Computed values

* MgSnO3 in Cmcm: DFT (PBEsol) V/N 10.9 A^3/atom
* K6 O1 Se2 in #164, under +3% shear between [1-100] and [0001]: HSE06+BSE binding energy of the first direct exciton 0.681 eV, lowest bright exciton energy 2.008 eV